Calculated properties

crystal  system  functional  remark  activation energy of the vacancy hop relative to Cu's own (barrier difference less binding) [eV]
Pd atom occupying an Cu site in amorphous Cu50Ta50  mean of the per-site values  PBEsol on r²SCAN geometries  the same calculation in r2SCAN missed its lab check; a learned potential made the glass; only 2 sites gave a value; sites were chosen for an easy hop of the host's atom  -0.10